Calculated properties

crystal, case, theory, remark, result
the reaction Ir(MeCp)(cod)* → Ir(cyclo[CCH2CH2CHCHCH2CH2CH])(MeCp)* + H* on Ir(211), "cod: 1,5-cyclooctadiene", rev-vdW-DF2, -, "transition-state C–H bond length for the bond being broken 1.40 Å; imaginary frequency of the transition state (magnitude, rigid slab) 713 1/cm; Bader charge on the adsorbate in the transition state (net) -0.20 e; E_ZPE(TS) − E_ZPE(IS) -0.13 eV"
*CH2CH → *CH2C + *H on Mo3Si(110) (Si-terminated), -, RPBE//rev-vdW-DF2, not checked against measurements, ΔE_rxn (species adsorbed separately) 0.39 eV